Computed values

Calculations on a surface Ga atom (bonded to 3 N, and to C of the adsorbate; 1.7 Å below the adsorbate-free surface's top heavy atom) beside reacted CO (turned into CH2NO (with NH2 from the slab, on Ga)) on NH2/H-terminated GaN(10-10) (one NH2 on each top-layer Ga, one H on each top-layer N) (adsorbate coverage of 1.01 per nm²) with HSE06 ΔSCF on r²SCAN+rVV10 geometries (remark: its lab check passed, but had no case like this; other products may be lower) yield a gallium 2p3/2 core-electron binding energy shift (ΔCEBE) from the same level in the substrate of 0.11 eV.

With r²SCAN ΔSCF on r²SCAN+rVV10 geometries, we obtain for a surface Ga atom (bonded to 4 O, and to O of the adsorbate; 2.3 Å below the adsorbate-free surface's top heavy atom) beside the adsorbed product of the step O-SnMe(NMe2)2* + H2O → O-SnMe(NMe2)(OH)* + HNMe2 (earlier: SnMe(NMe2)3 binds at O-H and loses NMe2 as HNMe2) on amorphous InGaZnO4 with 6.9 OH groups/nm² (adsorbate coverage of 0.86 per nm²) (remark: its lab check passed, but had no case like this; one small patch, and a learned potential made the glass; the surface is metastable, as it has a lower form; the product may have lower forms) a gallium 2p3/2 core-electron binding energy shift (ΔCEBE) from the same level in the substrate of 0.51 eV, an initial-state Ga 2p3/2 chemical shift referenced to the substrate signal of 0.35 eV and a final-state relaxation term in BE(Ga 2p3/2) − BE(substrate Ga 2p3/2) of 0.16 eV.

Calculations on a Ga atom (bonded to 3 C, and to N of the surface) of intact adsorbed GaMe3 on clean c-TaN(100) with a distorted structure (adsorbate coverage of 0.65 per nm²) with r²SCAN ΔSCF on r²SCAN+rVV10 geometries (remark: not checked against measurements; the thin slab distorts; the surface is metastable, as it has a lower form; the slab is probably too thin, so it may be 0.4 eV off) yield a work-function-corrected Ga 2p3/2 core-level shift relative to Ga bonded to 3 C in gaseous GaMe3 (adsorbate-free surface Φ added) of -2.17 eV, an initial-state part of the Ga 2p3/2 shift (relative to Ga bonded to 3 C in gaseous GaMe3, after adding the adsorbate-free surface's work function) of 0.22 eV and a final-state (screening) part of the Ga 2p3/2 shift (relative to Ga bonded to 3 C in gaseous GaMe3, after adding the adsorbate-free surface's work function) of -2.39 eV.

Calculations on a surface Ga atom (bonded to 5 O; 1.8 Å below the adsorbate-free surface's top heavy atom) beside reacted WF6 (split into F5W (on Ga and O) and F (on Ga)) on clean β-Ga2O3(010) slab (adsorbate coverage of 0.73 per nm²) with PBEsol ΔSCF on r²SCAN+rVV10 geometries (remark: its lab check passed, but had no case like this; the surface is metastable, as it has a lower form; other products may be lower) yield a gallium 2p3/2 core-electron binding energy shift (ΔCEBE) from the same level in the substrate of 0.36 eV.

With PBEsol ΔSCF on r²SCAN+rVV10 geometries, we obtain for a surface Ga atom (bonded to 3 As, and to O of the adsorbate; 0.5 Å below the adsorbate-free surface's top heavy atom) beside intact adsorbed H2O on pristine GaAs (110) facet (adsorbate coverage of 0.74 per nm²) (remark: its lab check passed, but had no case like this) a gallium 2p3/2 core-electron binding energy shift (ΔCEBE) from the same level in the substrate of 0.19 eV.

With r²SCAN ΔSCF on r²SCAN+rVV10 geometries, we obtain for a Ga atom (in C4H10Ga; bonded to 2 C, and to 2 Ge of the surface) of reacted GaEt3 (split into C4H10Ga (on Ge) and C2H5 (on Ge)) on pristine p(2×2)-reconstructed Ge(100) with buckled dimers (adsorbate coverage of 0.78 per nm²) (remark: not checked against measurements; other products may be lower) a core-electron binding-energy shift, Ga 2p3/2, relative to Ga bonded to 3 C in GaEt3 gas of -1.80 eV, an initial-state part of the Ga 2p3/2 shift (relative to Ga bonded to 3 C in gaseous GaEt3) of 0.72 eV and a final-state (screening) part of the Ga 2p3/2 shift (relative to Ga bonded to 3 C in gaseous GaEt3) of -2.52 eV.

With PBEsol ΔSCF on r²SCAN+rVV10 geometries, we obtain for a Ga atom (in C2H7GaN; bonded to N and C, and to 2 O of the surface) of the adsorbed product of the step O-GaEt2* + NH3 → O-GaEt(NH2)* + C2H6 (earlier: GaEt3 binds at O-H and loses Et as C2H6) on α-cristobalite SiO2(101) with 4.9 single silanols per nm² (coverage 0.61 per nm²) (remark: not checked against measurements; the product may have lower forms) a core-electron binding-energy shift, Ga 2p3/2, relative to Ga bonded to 3 C in GaEt3 gas of 0.70 eV.

Calculations on a Ga atom (bonded to 3 C, and to O of the surface) of intact adsorbed GaMe3 on hydroxylated MgO(111) surface with 13.1 bridging OH groups per nm² (adsorbate coverage of 1.09 per nm²) with PBEsol ΔSCF on r²SCAN+rVV10 geometries (remark: not checked against measurements) yield a Ga 2p3/2 core-level shift with respect to Ga bound to 3 C in gaseous Ga(CH3)3 of -3.55 eV.